| Compound | Space group | System | Functional | Result |
|---|---|---|---|---|
| ZrLuB$_8$ | Cmmm, No. 65 | nonmagnetic calculation | r²SCAN | volume 9.5 Å³ per atom |
| CrTaO4 | I41md | - | PBE | largest atomic moment 2.34 μB; magnetisation 0.00 T; lead of parallel spins over the best other order -5 meV per magnetic atom |
| orthorhombic CuSrO$_2$ | - | double counting: following, kelvin: 600 | PBEsol+DMFT at 600 K | magnetic ions' share of the states at the poorer edge of the gap by DMFT, taken as 0 if there is no gap or a wide band sets it 49 % |
| LaPTe | P2$_1$/m, No. 11 | - | HSE06 | volume 28.1 Å³ per atom |